Calculated properties

- ferroelectric Sn2P2S6: r2SCAN meta-GGA incompressibility 15 GPa
- monoclinic SrAu2GeSe2S2 (space group C2): r2SCAN+rVV10 shear modulus G 7.2 GPa, Young's modulus of elasticity 20.2 GPa, Poisson ratio 0.40, calculated density 6.40 g/cm^3, bulk modulus under hydrostatic loading 31.0 GPa, A^U 17